Simulation summary

NiAl2 in P-3m1, -0.8% uniaxial strain along [0001]
functional: DFT-PBEsol
average transverse strain: 0.182 %